DFT results

PBEsol gives InGaAl2NP3 (Cm, #8) an enthalpy of mixing ΔH_mix from the P3m1 end members In2Al2NP3 and Ga2Al2NP3 of -2.243 meV atom⁻¹.
HSE06 predicts that a (110) slab of IrIn2 (Fm-3m, #225) (4.5 Å film) (remark: doubtful: it includes the strain energy of another functional's geometry) has a γ_surf of 1.1 J/m2.
PBEsol gives ZrMoO4 (I41/amd, #141) an atomic volume of 10 A^3/atom.
r2SCAN predicts that Na substituting for Mg in MgO2 (Pa-3) (1 in 16) has an energy of substitution of 4.4 eV.
HSE06 gives a (001) slab of lead sesquioxide (P21/c, #14) (7.2 Å film) a VBM depth below vacuum of 6.1 eV.
rMS-RPBEl gives the (100) surface of LaNiCuAl2 (P4/nmm) (10.6 Å film) a work function φ of 3.6 eV.
r²SCAN+rVV10 predicts that Ag substituting for Cu in YCu2O4 (C2/c) (1 in 8) has an average DOS within approximately ±0.4 eV of the Fermi level of 0.160 states/eV per atom, a spin polarization around the Fermi energy of 59.16 %, a total spin magnetic moment of the cell of 3.998 μB and a largest local spin magnetic moment μ_spin of 0.578 μB.
HSE06 gives the (010) surface of Fr4RbBr5 (Immm) (10.9 Å film) a conduction band minimum below the vacuum level of 1.4 eV.